Calculations on Sn2SbVO6 [Pmm2] with r²SCAN yield an electronic DOS in a window of about ±0.2 eV centered on the Fermi energy of 0.210 states/eV per atom, a spin polarisation in the vicinity of the Fermi level of 73.92 % and a largest on-site spin moment of 0.721 μ_B.

With LAK, we obtain for MnP-type NiSi [Pnma] an electronic DOS in a window of about ±0.2 eV centered on the Fermi energy of 0.239 states/eV per atom.

Calculations on a 2D form of VNbSe4 (vanadium niobium selenide) with LDA yield an electronic DOS in a window of about ±0.2 eV centered on the Fermi energy of 0.948 states/eV per atom, a spin polarisation in the vicinity of the Fermi level of -2.75 % and a largest on-site spin moment of 0.187 μ_B.

With r2SCAN+rVV10, we obtain for V2ScN2Br [P-6m2] (uniaxial strain ∥ [1-100]: +4.5%) an electronic DOS in a window of about ±0.2 eV centered on the Fermi energy of 0.789 states/eV per atom, a total energy per atom referenced to zero strain of 19.42 meV atom⁻¹ and an applied uniaxial stress (σ > 0 for tension) of 10.27 GPa.

Calculations on Mg4P2Se [P4/mmm] with PBEsol+SOC yield an electronic DOS in a window of about ±0.2 eV centered on the Fermi energy of 0.431 states/eV per atom.

With WC, we obtain for VHfCN [R3m] an electronic DOS in a window of about ±0.2 eV centered on the Fermi energy of 0.462 states/eV per atom and an average band velocity magnitude at E_F of 3.930 10⁵ m/s.

With GGA-PBE, we obtain for Au2Sn intermetallic [P63/mmc] an electronic DOS in a window of about ±0.2 eV centered on the Fermi energy of 0.350 states/eV per atom.

Calculations on B2 ruthenium monoaluminide with WC yield an electronic DOS in a window of about ±0.2 eV centered on the Fermi energy of 0.810 states/eV per atom, an average band velocity magnitude at E_F of 5.485 10⁵ m/s, an orientationally averaged unscreened plasma frequency of 7.700 eV and a bulk resistivity × MFP, directional mean of 5.622 10⁻¹⁶ Ω m².